Computed values

When the etch step (*O)HfF3 + HF(g) + H2O(g) → *OH + HfF4(g) + H2O(g) (HF breaking the last Hf-O back bond, with H2O as the proton's relay; once the site has reacted with 2 HF; Hf in place of the reacting Si atom; the site also has a dative bond to *OH) on OH-terminated SiO₂(101) (α-cristobalite, single silanols, 4.9 OH nm⁻²) (simulation cell of 1.63 nm²) is calculated with r2SCAN+rVV10 (remark: not checked against measurements; a lower adsorbed state, with the proton already passed, may exist; the reference surface relaxed to a lower form), the co-adsorption energy of both molecules before reaction (negative if bound) is -1.48 eV.